B19 TiPt (space group Pmma), +1.12% shear strain between [100] and [010]
functional: r2SCAN
mean nearest-neighbor separation: 2.727 angstrom
minimum distance from Ti to its nearest neighbors: 2.727 angstrom
longest Ti bond length in the first coordination shell: 3.001 angstrom

Cd2SePo (space group I-42d, #122)
functional: PET-MAD-S 1.6 (machine-learned potential)
bulk elastic modulus: 41 GPa

Sn2NiF6 (space group P-3, #147)
functional: HSE06
effective mass of electrons: 1.39 m_0

SrCaO4 (space group P2/c, #13)
functional: SCAN+rVV10
enthalpy of formation: -2.24 eV atom⁻¹

InGa2AlSb2As2 (space group Cm), -1% uniaxial strain along [001]
functional: SevenNet-0 (machine-learned potential)
V/N: 28.1 Å³/atom

La2IrPd (space group Amm2)
functional: OFR2
remark: doubtful: it includes the strain energy of another functional's geometry
enthalpy of formation: -0.81 eV atom⁻¹

RbK2Ag3Sb2 (space group R-3m)
functional: HSE06
remark: doubtful: it includes the strain energy of another functional's geometry
mixing energy relative to K3Ag3Sb2 and Rb3Ag3Sb2 in the R-3m structure: -11.49 meV/atom

In4As2NP (space group Cm, #8)
functional: N12
enthalpy of formation: 0.06 eV atom⁻¹